DFT results

- ilmenite-type CaSnO<sub>3</sub>: r²SCAN+rVV10 formation energy from the elements -2.56 eV atom⁻¹
- TiTa<sub>2</sub>W in P4/mmm, #123: HISS+SOC (remark: without LO-TO splitting) maximum zone-center phonon frequency (no LO-TO splitting) 229 cm^-1
- ordered Zn<sub>0.75</sub>Cd<sub>0.25</sub>O in P-43m, #215: PBEsol Tr(κ<sub>L</sub>)/3 at 300 K 18.26 W/m·K, average κ<sub>L</sub> at 300 K (isotopically pure) 19.59 W/m·K
- BaSrCdAs<sub>2</sub> in Cmc2<sub>1</sub>, #36, -1% biaxial strain in the (001) plane: PBEsol energy relative to the unstrained structure 1.654 meV atom⁻¹, average in-plane normal stress (+ tensile, − compressive) -0.908 GPa
- CoNiAgCu in Pmm2: r2SCAN D(E) averaged from about 0.2 eV below to about 0.2 eV above E<sub>F</sub> 0.667 states/eV per atom, mean carrier speed at the Fermi energy 3.870 10⁵ m/s, spin polarization near the Fermi level -58.45 %, highest spin moment of any atom 2.089 Bohr magnetons
- PbGeO<sub>4</sub> in P2<sub>1</sub>/c, #14: HSE06 electron effective mass m* 0.14 m_e
- ordered In<sub>0.2</sub>Al<sub>0.8</sub>P<sub>0.6</sub>As<sub>0.4</sub> in R3m, #160, at 4.5 GPa: r2SCAN lowest zone-center optical phonon frequency (negative if imaginary) 46.98 cm^-1, mean high-frequency relative permittivity 7.954, long-wavelength refractive index n<sub>∞</sub> averaged over polarisation directions 2.820, birefringence n<sub>∥</sub> − n<sub>⊥</sub> relative to the optic axis 0.024
- Sb<sub>3</sub>InSe<sub>2</sub>S<sub>2</sub>Te<sub>2</sub> in Cm, #8: rVV10 electron effective mass m* 0.19 m_e
- 1T-TiS<sub>2</sub> in P-3m1, #164, +2.4% shear strain between [1-100] and [11-20]: HSE06+D3(BJ) lowest zone-center optical phonon frequency (negative if imaginary) 145.3 cm^-1
- ScZn2 in P6/mmm: r2SCAN product of resistivity and electron mean free path in the ab plane 12.84 10⁻¹⁶ Ω m², (ρλ)_c 6.731 10⁻¹⁶ Ω m²
- Sr<sub>2</sub>Bi<sub>3</sub> in Immm, #71: r2SCAN (remark: without LO-TO splitting) maximum zone-center phonon frequency (no LO-TO splitting) 124 cm^-1
- Mo<sub>2</sub>RuAl<sub>9</sub> in P312, #149: vdW-DF-C09 D(E) averaged from about 0.4 eV below to about 0.4 eV above E<sub>F</sub> 0.395 states/eV per atom